First-principles data

At the HSE level, ordered Zn0.2Cd0.8S in I-4 shows a volume of 24 Å³/atom.
According to MACE-MPA-0 (machine-learned potential), Y6PdPtAg4 in I4/mmm has a volume of 23 Å³/atom.